compound  symmetry  system  theory  result
(10-10)-oriented CaZnSn surface  P6_3mc, no. 186  8.0 Å film  PET-OMAD-S (machine-learned potential)  surface energy γ 1.21 J/m^2
GeO2  Pnma  (100) surface, 9.7 Å film  PBEsol  conduction band minimum below the vacuum level 4.48 eV
SrB4O7  Pmn21  N substituting for O (site 3 of 4), 1 in 28  HSE06  substitution energy 5.26 eV
Te2O3F2  P-1  sheet, 2 layers  TASK  conduction band minimum below the vacuum level 2.68 eV
(10-10)-oriented Y2ZrZn3 surface  P-3m1, no. 164  16.8 Å film  HISS  average DOS within approximately ±0.2 eV of the Fermi level 0.601 states/eV per atom
Zr2RuPt3Si4  P-4m2  Ta substituting for Zr, 1 in 8  HSE06  average DOS within approximately ±0.4 eV of the Fermi level 0.224 states/eV per atom
Ru3Sn7  Im-3m, no. 229  Si_Sn (7-fold site), 1 in 28  r2SCAN  substitution energy 0.10 eV
SrAuP  P63/mmc  -  PET-OMat-S (machine-learned potential)  mean atomic volume 23.6 Å^3/atom